Computed values

Tb2CdTl3 (Cmmm) | PBEsol | cell volume per atom: 25 A^3/atom
ScMn2 (Cmcm) | r2SCAN | site magnetic moment (max.): 3.37 μ_B | net magnetization: 0.01 T | abs((N_↑ − N_↓)/(N_↑ + N_↓)) at EF: 25 %
Pb2ZrTiO6 (R3) | HSE06 | calculated minimum direct band gap: 3.93 eV
KSbSe2 (R-3m) | r2SCAN | total magnetic moment per atom: 0.0 μ_B/atom